CuIr₂Hf (I4/mmm) was studied in optB88-vdW, where its density of states within about 0.2 eV of the Fermi level equals 0.720 states/eV per atom and its mean Fermi velocity equals 4.024 10⁵ m/s.